When Lu$_{4}$Te$_{3}$S$_{3}$ (space group Pm, #6) is calculated with r2SCAN (remark: doubtful: the cell and its end members may not have kept one structure), the mixing energy relative to Lu$_{2}$Te$_{3}$ and Lu$_{2}$S$_{3}$ in the P21/m structure is 33.80 meV atom⁻¹.